triclinic barium magnesium cadmium sulfide BaMg8Cd3S12 (P1) / r2SCANh / magnetic moment per atom 0.00 μB per atom
orthorhombic copper magnesium tin selenide Cu2MgSnSe4 (Pmn21) / r²SCAN / magnetic moment per atom 0.00 μB per atom
V3O7 (C2/c) / r2SCAN+U (remark: the magnetic order is undecided) / magnetic moment per atom 0.10 μB per atom
AcC2 (I4/mmm) / r2SCAN+rVV10 / magnetic moment per atom 0.00 μB per atom
hexagonal titanium tin antimonide Ti10Sn3Sb3 (P-62m) / r²SCAN / magnetic moment per atom 0.15 μB per atom
V2O5 (Pnma) / r2SCAN+D4 / magnetic moment per atom 0.00 μB per atom
NdFeO3 (Pnma) / r2SCAN+U (remark: 4f moments left out) / magnetic moment per atom 0.00 μB per atom
orthorhombic Mo2O4(P2O7) (Pnma) / r2SCAN+U / magnetic moment per atom 0.00 μB per atom
tetragonal Ti5Bi4 intermetallic (I4/m) / r²SCAN / magnetic moment per atom 0.61 μB per atom
orthorhombic Ti3W13 intermetallic (Amm2) / r²SCAN / magnetic moment per atom 0.00 μB per atom
orthorhombic TbCuAl2 intermetallic (Cmcm) / r²SCAN (remark: 4f moments left out) / magnetic moment per atom 0.00 μB per atom
orthorhombic CoSn4 intermetallic (Ccce) / r²SCAN (remark: the magnetic order is undecided) / magnetic moment per atom 0.00 μB per atom
monoclinic Zn24V15SbO64 (Cm) / r²SCAN / magnetic moment per atom 0.00 μB per atom
orthorhombic Mg2CdSeS2 (Cmc21) / r2SCAN+rVV10 / magnetic moment per atom 0.00 μB per atom
trigonal SrSiTeO6 (P312) / r2SCAN+rVV10 / magnetic moment per atom 0.00 μB per atom
monoclinic palladium aluminum germanide Pd4AlGe3 (Cm) / r²SCAN / magnetic moment per atom 0.00 μB per atom
FeB2O4 (P-1) / r2SCAN+U / magnetic moment per atom 0.00 μB per atom
trigonal calcium cadmium oxide CaCd2O3 (P-3m1) / r²SCAN / magnetic moment per atom 0.00 μB per atom
rhombohedral ErOF (R-3m) / r²SCAN (remark: 4f moments left out) / magnetic moment per atom 0.00 μB per atom
orthorhombic Ta2TeS3 (Imm2) / r2SCAN+rVV10 / magnetic moment per atom 0.00 μB per atom
CaPt3Cu2 (P6/mmm) / r²SCAN / magnetic moment per atom 0.00 μB per atom
Ti4AlBi2 (I4/mcm) / GGA-PBEsol / magnetic moment per atom 0.00 μB per atom
rhombohedral Pt2Ag3 intermetallic (R-3m) / r²SCAN / magnetic moment per atom 0.00 μB per atom
cubic barium scandium iridium oxide Ba2ScIrO6 (Fm-3m) / r²SCAN / magnetic moment per atom 0.20 μB per atom